| compound | system | theory | remark | ⁷⁵As NQCC [MHz] | asymmetry parameter of the electric-field-gradient (EFG) tensor |
|---|---|---|---|---|---|
| gallium monoarsenide (GaAs) | Ga-N pair (GaAs–NAs), charge +1, spin 1/2, about C1 symmetry, nucleus: As with 4 Ga at 2.44 to 2.46 Å, 4.06 Å from the atom with the most spin | HSE | rough, as it's sensitive to the k-mesh | 6.59 | 0.41 |